Simulation summary

When a Li2Ga(010) slab [Cmcm] (film thickness 9.4 Å) is calculated with PBEsol (remark: doubtful), the density of states N(E) averaged over approximately E_F ± 0.2 eV is 0.443 states/eV per atom.
We ran LDA on the (110) surface of Fe2CoNiB2 [Fmm2] (7.0 Å film) (remark: doubtful) and found that its density of states N(E) averaged over approximately E_F ± 0.2 eV is 1.010 states/eV per atom and its largest atomic spin magnetic moment is 2.471 μ_B.
We ran PBEsol on a Rh(311) slab (film thickness 3.4 Å) and found that its density of states N(E) averaged over approximately E_F ± 0.2 eV is 1.968 states/eV per atom.
We ran r2SCAN on a (010) film of Ni4GeSi (about 10 Å thick (on the ordered crystal's own axes)) and found that its density of states N(E) averaged over approximately E_F ± 0.2 eV is 0.576 states/eV per atom.
When a (101)-oriented slab of RuNi (thickness ≈ 8 Å, indexed as {111} in the underlying cubic cell, Cu substituted for the outermost Ni) is calculated with LDA, the density of states N(E) averaged over approximately E_F ± 0.2 eV is 1.308 states/eV per atom.
We ran PBE on a Ti2Sn(11-20) slab [P6_3/mmc] (film thickness 4.7 Å) and found that its density of states N(E) averaged over approximately E_F ± 0.2 eV is 1.282 states/eV per atom.
When Cr2GaC MAX phase [P63/mmc] is calculated with r2SCAN, the density of states N(E) averaged over approximately E_F ± 0.2 eV is 0.710 states/eV per atom.
When a VWGe2Si2(110) slab [P4/mmm] (film thickness 9.1 Å) is calculated with PBEsol, the density of states N(E) averaged over approximately E_F ± 0.2 eV is 0.821 states/eV per atom.
We ran vdW-DF-cx on a (111) film of PdAu3 (about 9 Å thick) (remark: doubtful) and found that its density of states N(E) averaged over approximately E_F ± 0.2 eV is 0.366 states/eV per atom.
When the (001) surface of Pt2Mo-type VNi2 [Immm] (3.8 Å film) is calculated with PW91, the density of states N(E) averaged over approximately E_F ± 0.2 eV is 1.973 states/eV per atom.
We ran PBE on the (100) surface of CaBeTiPb2 [P4/nmm] (6.7 Å film) and found that its density of states N(E) averaged over approximately E_F ± 0.2 eV is 0.556 states/eV per atom, its spin polarization P close to the Fermi level is -13.84 % and its largest atomic spin magnetic moment is 0.515 μ_B.
We ran PBE on Pb3GeSn2 [P3m1] and found that its density of states N(E) averaged over approximately E_F ± 0.2 eV is 0.223 states/eV per atom.
We ran PBEsol on TiPdAlAs [Pmn2_1] and found that its density of states N(E) averaged over approximately E_F ± 0.2 eV is 0.639 states/eV per atom.
We ran PBEsol on Cu3Au-type Pt3Zn and found that its density of states N(E) averaged over approximately E_F ± 0.2 eV is 0.896 states/eV per atom.
We ran PBE on a (10-10)-oriented slab of AgTiGe (~12 Å thick, indexed on the ordered crystal's axes, outermost Ag replaced by Pd) and found that its density of states N(E) averaged over approximately E_F ± 0.2 eV is 0.770 states/eV per atom, its spin polarization P close to the Fermi level is 5.52 % and its largest atomic spin magnetic moment is 0.622 μ_B.
When the (001) surface of B20 MnSi [P213] (6.8 Å film) is calculated with PBE, the density of states N(E) averaged over approximately E_F ± 0.2 eV is 0.604 states/eV per atom, the spin polarization P close to the Fermi level is -30.22 % and the largest atomic spin magnetic moment is 2.685 μ_B.
We ran r2SCAN on the (100) surface of PtPdGeSi [Pmn21] (3.6 Å film) and found that its density of states N(E) averaged over approximately E_F ± 0.2 eV is 0.589 states/eV per atom.
We ran PBE on a K2TlIn(110) slab [F-43m] (film thickness 5.8 Å) (remark: doubtful) and found that its density of states N(E) averaged over approximately E_F ± 0.2 eV is 0.491 states/eV per atom.
When a (10-10)-oriented slab of Ti (around 10 angstroms thick, outermost titanium swapped out for niobium) is calculated with PBEsol, the density of states N(E) averaged over approximately E_F ± 0.2 eV is 1.694 states/eV per atom.
We ran r2SCAN+rVV10 on a rutile-type OsO2(100) slab (film thickness 11.2 Å) and found that its density of states N(E) averaged over approximately E_F ± 0.2 eV is 0.456 states/eV per atom.
When SnPtSe4 [C2/m] is calculated with vdW-DF-cx, the density of states N(E) averaged over approximately E_F ± 0.2 eV is 0.126 states/eV per atom.
We ran LDA on a ThPd2Si2(100) slab [I4/mmm] (film thickness 10.4 Å) and found that its density of states N(E) averaged over approximately E_F ± 0.2 eV is 0.690 states/eV per atom.
When NbRu2Al [P4/mmm] is calculated with PBE, the density of states N(E) averaged over approximately E_F ± 0.2 eV is 0.311 states/eV per atom, the mean magnitude of the group velocity on the Fermi surface is 4.231 10⁵ m/s, the G_VRH is 110.3 GPa, the E_VRH is 283.9 GPa, the elastic stiffness c11 is 367.9 GPa and the elastic stiffness c12 is 147.5 GPa.
We ran LDA on a β-MoB2(11-20) slab (film thickness 7.5 Å) and found that its density of states N(E) averaged over approximately E_F ± 0.2 eV is 0.441 states/eV per atom.
When a CoCu(11-20) slab [P-6m2] (film thickness 6.2 Å) is calculated with PBE, the density of states N(E) averaged over approximately E_F ± 0.2 eV is 1.079 states/eV per atom, the spin polarization P close to the Fermi level is -71.85 % and the largest atomic spin magnetic moment is 1.893 μ_B.
When a LaAu(010) slab [Cmcm] (film thickness 22.7 Å) is calculated with r2SCAN, the density of states N(E) averaged over approximately E_F ± 0.2 eV is 0.805 states/eV per atom.
When an ordered Ta0.5Nb0.5C(11-20) slab [P-6m2] (film thickness 4.7 Å) is calculated with PBE, the density of states N(E) averaged over approximately E_F ± 0.2 eV is 0.801 states/eV per atom.
When a CoMn(110) slab [Pm-3m] (film thickness 7.9 Å) is calculated with PBEsol, the density of states N(E) averaged over approximately E_F ± 0.2 eV is 1.189 states/eV per atom, the spin polarization P close to the Fermi level is 29.79 % and the largest atomic spin magnetic moment is 3.212 μ_B.
When a sheet of TaTiS2Se2 [C2/m] (2 layers) is calculated with PBE+D3(BJ), the density of states N(E) averaged over approximately E_F ± 0.2 eV is 0.444 states/eV per atom.
We ran PBE on Si2CGe [R3m] and found that its density of states N(E) averaged over approximately E_F ± 0.2 eV is 0.217 states/eV per atom.
We ran PBEsol on a HfTiGe2Si2(110) slab [F222] (film thickness 4.3 Å) and found that its density of states N(E) averaged over approximately E_F ± 0.2 eV is 0.500 states/eV per atom.
We ran PBE on a PdNiGe(001) slab [P4/nmm] (film thickness 6.3 Å) and found that its density of states N(E) averaged over approximately E_F ± 0.2 eV is 0.131 states/eV per atom.